{"compound": "CdSnP2", "space_group": "P3m1", "system": "(11-20) surface, 8.3 Å film", "method": "PBEsol", "surface energy σ [J/m^2]": 0.49}
{"compound": "ordered Hf0.5Zr0.5O2", "space_group": "P2_12_12_1", "method": "PBE", "remark": "doubtful: it includes the strain energy of another functional's geometry", "ΔE_mix vs. Pbca HfO2 and Pbca ZrO2 [meV/atom]": -0.872}
{"compound": "Mo", "observed": "bulk modulus 267 GPa", "method": "PET-MAD-S 1.6 (machine-learned potential)", "incompressibility [GPa]": 174}
{"compound": "ordered Si0.625Ge0.375", "space_group": "P-43m", "system": "Sb_Si (next to 4 Si), substituted fraction x = 1/40", "method": "RPBE", "remark": "doubtful: it includes the strain energy of another functional's geometry", "substitution energy E_sub [eV]": 1.00}
{"compound": "In2GaAlAs3N", "space_group": "Pm", "method": "MACE-MPA-0 (machine-learned potential)", "ΔHf [eV atom⁻¹]": -0.27}
{"compound": "ordered In0.6Ga0.4P0.6As0.4(11-20)", "space_group": "R3m", "system": "thickness t = 6.1 Å", "method": "PBEsol", "mean distance to the closest neighbouring atom [Å]": 2.444, "vertical distance between the film's topmost and bottommost nuclei [Å]": 4.904, "shortest interatomic distance [Å]": 2.313}
{"compound": "TiWO4(010)", "space_group": "Cmmm", "system": "thickness t = 13.7 Å", "method": "r²SCAN", "work function Φ [eV]": 4.69}
{"compound": "ordered Sn0.5Ge0.5S", "space_group": "P2_1/m", "method": "rev-vdW-DF2", "hole eff. mass (directional harmonic avg.) [m_0]": 0.462}
{"compound": "NiPdGe2(100)", "space_group": "Pmn2_1", "system": "thickness t = 7.1 Å", "method": "PBE", "surface energy σ [J/m^2]": 1.19}
{"compound": "L10 CuNi", "space_group": "P4/mmm", "system": "Pt_Cu, substituted fraction x = 1/16", "method": "LAK", "remark": "doubtful", "electronic DOS in a window of about ±0.4 eV centered on the Fermi energy [states/eV per atom]": 0.780, "spin polarisation near the Fermi level [%]": -61.52}
{"compound": "ordered InGa0.5Al0.5O3", "space_group": "P-6m2", "system": "Ge_Ga, substituted fraction x = 1/4", "method": "PBE", "calculated width of the largest electronic gap close to EF [eV]": 1.491, "calculated E_LUMO − E_HOMO [eV]": 0.000}
{"compound": "As2Se3", "space_group": "C2/m", "system": "Va_Se[0] (site 1 of 3), selenium-rich, 30 atoms/cell", "method": "TPSS", "remark": "doubtful: it includes the strain energy of another functional's geometry", "formation enthalpy [eV]": 1.18}